Cd5ZnO6 (P-3m1), neutral V_Cd (site 1 of 3), 36-atom cell by r2SCAN => mean outward shift of the defect site's first shell of neighbours 0.147 Å, largest shift of a host atom 0.152 Å
w-BN, neutral V_N, 36-atom cell by PBEsol => mean outward shift of the defect site's first shell of neighbours 0.034 Å, largest shift of a host atom 0.092 Å
CaSO4 (P6222), neutral S vacancy, 36-atom cell by PBEsol => mean outward shift of the defect site's first shell of neighbours -0.281 Å, largest shift of a host atom 2.693 Å
GaB6As (C2), neutral B vacancy (site 3 of 12), 32-atom cell by r2SCAN => mean outward shift of the defect site's first shell of neighbours -0.030 Å, largest shift of a host atom 0.346 Å
ZrOSe (P4/nmm), neutral Zr vacancy, 24-atom cell by r2SCAN => mean outward shift of the defect site's first shell of neighbours 0.224 Å, largest shift of a host atom 0.224 Å
YSc2In3N6 (P3m1), neutral V_Sc (site 1 of 2), 36-atom cell by PBEsol => mean outward shift of the defect site's first shell of neighbours 0.166 Å, largest shift of a host atom 0.175 Å
Al3AsSb2 (P-4m2), neutral V_As, 24-atom cell by PBE => mean outward shift of the defect site's first shell of neighbours -0.096 Å, largest shift of a host atom 1.021 Å
InGaAlAs3 (Imm2), neutral As vacancy (next to 2 Al and 2 In), 30-atom cell by PBEsol => mean outward shift of the defect site's first shell of neighbours -0.277 Å, largest shift of a host atom 0.571 Å